- atomic F on the Al-terminated γ-TiAl(110) surface, indices of the four-atom cell, 1.5 F atoms/nm², most stable site: rev-vdW-DF2 lowest of the three vibrational frequencies of F (host atoms fixed) 110 cm⁻¹, middle of three vibrational eigenfrequencies with only the F atom free to move 240 cm⁻¹, frozen-host frequency of the hardest of the three vibrational modes of the fluorine atom 342 cm⁻¹
- TS for inward diffusion of F at Ru(0001), 1.7 F atoms/nm², between its most stable site on the surface and that 2.15 to 4.3 Å deep: rev-vdW-DF2 lower transverse-mode frequency of fluorine in the rigid-lattice approximation 677 cm⁻¹, F vibrational frequency (higher of two transverse modes, frozen lattice) 679 cm⁻¹
- F absorbed interstitially just under the Al-terminated (001) surface of CuAl2 (θ phase), most favorable subsurface site in the top 2.15 Å for the most weakly adsorbed atom at a coverage of 9.6 F atoms per nm² (7 per supercell), the rest left on the surface: rev-vdW-DF2 (remark: the layer reconstructs the surface, and other reconstructions may be lower; a whole plane shifted sideways, so it may depend on the slab's size; metastable, as a structure with a displaced host atom lies lower) lowest of the three vibrational frequencies of F (host atoms fixed) 176 cm⁻¹, middle of three vibrational eigenfrequencies with only the F atom free to move 185 cm⁻¹, frozen-host frequency of the hardest of the three vibrational modes of the fluorine atom 468 cm⁻¹
- one additional F atom incorporated in an amorphous WN matrix, in one cell, at the most stable site, with nearby atoms W 2.04, W 2.04, N 2.32, N 2.34 Å away: r2SCAN (remark: a learned potential made the glass) lowest of the three F vibrational frequencies with host atoms fixed 278 cm⁻¹, rigid-host ν_vib(F) for the middle of the three modes 319 cm⁻¹, F vib. freq. (highest of 3, fixed host) 586 cm⁻¹
- F adsorbed on Al/Sc-terminated Al3Sc(111), 4 F adatoms per cell (4.6 nm⁻²), the most weakly bound one in its preferred site while the rest remain adsorbed: rev-vdW-DF2 lowest of the three vibrational frequencies of F (host atoms fixed) 158 cm⁻¹, middle of three vibrational eigenfrequencies with only the F atom free to move 275 cm⁻¹, frozen-host frequency of the hardest of the three vibrational modes of the fluorine atom 390 cm⁻¹